Simulation summary

Q: What does PBEsol give for KPS<sub>2</sub> in P-3m1, trigonal?
A: The refractive index n (λ = 193 nm) is 0.708, the 193 nm extinction coefficient is 1.685 and the isotropically averaged refractive index n(λ → ∞) is 3.493.

Q: What does rev-vdW-DF2 give for CuFePd<sub>2</sub> in P4/mmm, tetragonal (uniaxial [001] strain of -0.75%)?
A: The cell volume per atom is 13.5 A^3/atom.

Task: estimate the r2SCAN result for C<sub>5</sub>PbSi<sub>4</sub> in P3m1, trigonal (remark: doubtful).
Answer: lattice thermal conductivity parallel to c (300 K) 34.59 W/m-K

Q: What does r2SCAN give for AlAu<sub>2</sub>Sr in R-3m, rhombohedral?
A: The ρ<sub>ph</sub>(300 K) in the ab plane is 8.255 μΩ cm, the ρ<sub>c</sub> (phonon-limited, 300 K) is 72.45 μΩ cm, the electron-phonon coupling strength λ is 0.389 and the electron mean free path at room temperature is 11.29 nm.